Formula; System; Theory; Remark; Result
MoH2Cp2 adsorbed on Mo(110) precovered with 11.4 H per nm²; lateral cell area: 1.75 nm²; RPBE//rev-vdW-DF2; "the same calculation in rev-vdW-DF2 missed its lab check on clean surfaces; an adsorbed state may be short-lived"; ΔE_ads (negative for stable adsorption) -1.05 eV
AlCl2I adsorbed on Al-terminated Al3Ta(110); -; RPBE//rev-vdW-DF2; the same calculation in rev-vdW-DF2 missed its lab check; "ΔE_ads (negative for stable adsorption) -1.49 eV; energy of formation from Al(s), HCl(g), HI(g) and H2(g) -4.30 eV"
CF3COOH adsorbed on H-terminated Si(111), with one H on each top Si atom; undissociated, 0.87 molecules/nm²; ωB97M-V//r2SCAN+rVV10; "not checked against measurements; at best metastable, as a reacted form is lower in r2SCAN+rVV10"; binding energy to the surface (negative if bound) -0.27 eV
N2H4 on a TiN(111) slab whose next N layer is fully exchanged for O; undissociated, 1.08 molecules/nm²; rev-vdW-DF2; "not checked against measurements; an idealized termination"; binding energy to the surface (negative if bound) -0.87 eV
hexane adsorbed on hydroxylated α-Al2O3(0001), with 15.3 bridging OH per nm²; undissociated, 0.73 molecules/nm²; ωB97M-V//r2SCAN+rVV10; not checked against measurements; binding energy to the surface (negative if bound) -0.66 eV
SiMe3Cl adsorbed on β-Si3N4(0001) with 6.0 F and 6.0 NH per nm²; undissociated, 0.67 molecules/nm²; RPBE-D3//r2SCAN+rVV10; not checked against measurements; binding energy to the surface (negative if bound) -0.42 eV
adsorbed CO2 on Ru(0001) with preadsorbed CO at 9.8 per nm²; lateral cell area: 1.02 nm²; optB88-vdW//rev-vdW-DF2; the same calculation in rev-vdW-DF2 missed its lab check on clean surfaces; ΔE_ads (negative for stable adsorption) -0.57 eV
atomic H adsorbed on fluorinated bixbyite Y2O3(111), with 3.1 bridging F per nm²; areal density of adsorbates: 0.52 nm⁻²; HSE06-D3//r2SCAN+rVV10; not checked against measurements; "binding energy to the surface (negative if bound) -1.27 eV; adsorption energy with respect to 1/2 H2(g) 1.00 eV"
Mo(NMe2)4 adsorbed on diamond(100)-(2×1), with one H on each dimer atom; undissociated, 0.99 molecules/nm²; HSE06-D3//r2SCAN+rVV10; not checked against measurements; binding energy to the surface (negative if bound) -0.67 eV
MeSH adsorbed on amorphous SiO2 with 4.1 F per nm²; undissociated, 0.69 molecules/nm²; HSE06-D3//r2SCAN+rVV10; "not checked against measurements; one small patch, and a learned potential made the glass; the surface is metastable, as it has a lower form"; binding energy to the surface (negative if bound) -0.44 eV
SiMe3(NMe2) adsorbed on hydroxylated monoclinic HfO2(-111), with 2.3 terminal OH, 2.3 bridging OH and 2.3 H2O per nm²; undissociated, 0.76 molecules/nm²; RPA+rSE@PBEsol//r2SCAN+rVV10; not checked against measurements; binding energy to the surface (negative if bound) -0.77 eV
1-dimethylamino-2-methyl-2-propanol adsorbed on bare Cu(111); coverage 1.14 per nm², intact; vdW-DF2; the same calculation in r2SCAN+rVV10 missed its lab check; binding energy to the surface (negative if bound) -0.51 eV
RuCpEt(CO)2 adsorbed on hydroxylated anatase TiO2(001), with 4.7 terminal OH per nm²; undissociated, 0.78 molecules/nm²; HSE06-D3//r2SCAN+rVV10; "not checked against measurements; the real surface's reconstruction is left out"; binding energy to the surface (negative if bound) -0.98 eV
BH3/NiAl(110), clean surface; undissociated, 1.08 molecules/nm²; r2SCAN+rVV10; "this method missed its lab check; counts from the monomer, though the vapour can be largely dimers"; binding energy to the surface (negative if bound) -1.86 eV
SiH2Cl2 on a Ge(100)-(2×1) slab whose dimers each hold one OH and one H, with all OH on the same side of the row; undissociated, 0.78 molecules/nm²; HSE06-D3//r2SCAN+rVV10; "not checked against measurements; at best metastable, as a reacted form is lower in r2SCAN+rVV10"; binding energy to the surface (negative if bound) -0.64 eV
CHF3 on hydroxylated rutile SnO2 (110) with 4.7 on-top OH and 4.7 bridging OH groups per nm²; undissociated, 0.78 molecules/nm²; ωB97M-V//r2SCAN+rVV10; "not checked against measurements; depends on the slab's thickness"; binding energy to the surface (negative if bound) -0.33 eV
EtOH adsorbed on Si0.5Ge0.5(100)-(2×1), with one Cl on each dimer atom; coverage 0.82 per nm², intact; r2SCAN+rVV10; "not checked against measurements; one random arrangement of the alloy"; binding energy to the surface (negative if bound) -0.38 eV
BH3/Ir(111), clean surface; undissociated, 0.98 molecules/nm²; RPBE; "the same calculation in r2SCAN+rVV10 missed its lab check; counts from the monomer, though the vapour can be largely dimers; at best metastable, as a reacted form is lower in r2SCAN+rVV10"; binding energy to the surface (negative if bound) -2.09 eV
O/m-ZrO2(001), hydroxylated, 7.5 bridging OH nm⁻²; areal density of adsorbates: 0.93 nm⁻²; RPBE-D3//r2SCAN+rVV10; "not checked against measurements; a bond of the surface opens"; "binding energy to the surface (negative if bound) -2.12 eV; adsorption energy with respect to 1/2 O2(g) 0.77 eV"
Rh(EtCp)(cod) adsorbed on Rh(211); cod: 1,5-cyclooctadiene; optB88-vdW//rev-vdW-DF2; "the same calculation in rev-vdW-DF2 missed its lab check; some starts fell apart, so it may be short-lived"; "ΔE_ads (negative for stable adsorption) -3.16 eV; E_form (ref. Rh(s), CH4(g), H2(g)) 11.82 eV"
EtOH adsorbed on a free monolayer of WS2; undissociated, 0.72 molecules/nm²; r2SCAN+rVV10; not checked against measurements; binding energy to the surface (negative if bound) -0.29 eV
Al(N(CH3)2)2F(ads) on Al3Ti(110) (Al termination); -; RPBE//rev-vdW-DF2; the same calculation in rev-vdW-DF2 missed its lab check; "ΔE_ads (negative for stable adsorption) -1.42 eV; energy of formation from Al(s), CH4(g), NH3(g), HF(g) and H2(g) 1.56 eV"